DFT results

## Cd3TeSe2 (Fdd2)
r2SCAN+rVV10 results
volume: 30.3 Å³/atom

## CuZn2GaTe4 (I-42m)
r2SCAN's bands fitted to HSE06's (with spin-orbit coupling) results
band gap of the bands used, in HSE06 with spin-orbit coupling: 1.47 eV

## In₂SbP (P4̄m2, No. 115)
r2SCAN+rVV10 results
formation energy: -0.23 eV/atom

## HoTa3O9 (P21/m)
r2SCANh results
remark: 4f levels left out
calculated band gap: 4.78 eV